Calculated properties

Crystal & Symmetry & Theory & Remark & ΔE (vs. P63/mmc phase) [meV per atom] \\
\hline
w-boron nitride & P6_3mc & PET-OMAD-S (machine-learned potential) & doubtful: it includes the strain energy of another functional's geometry & -16.57 \\